| crystal | symmetry | system | method | theoretical band gap E_g [eV] |
|---|---|---|---|---|
| Li2BeSiTe4 | P1, no. 1 | biaxial ε_∥ = +3%, (001) plane | hybrid DFT (HSE06) | 1.30 |